α-cristobalite SiO2(101) with 4.9 single silanols per nm², O atom (in a molecule with no bond to the surface; bonded to C; accepting 2 H bonds from O) of intact adsorbed hexafluoroacetylacetone (enol), coverage 0.61 per nm²; HSE06 ΔSCF on r2SCAN+rVV10 geometries (remark: its lab check passed, but had no case like this); O 1s core-electron binding energy (CEBE) from the adsorbate-free substrate's vacuum level on a scale anchored to one measured line 538.93 eV; binding energy offset of the oxygen 1s photoemission peak from the substrate's own peak 0.98 eV